First-principles data

## Cu2Pt3Ca in P6/mmm
r²SCAN results
remark: doubtful
DOS within ~0.2 eV of EF: 0.498 states/eV per atom

## SnAg2GeTe4 in Fmm2
r²SCAN results
DOS within ~0.2 eV of EF: 0.057 states/eV per atom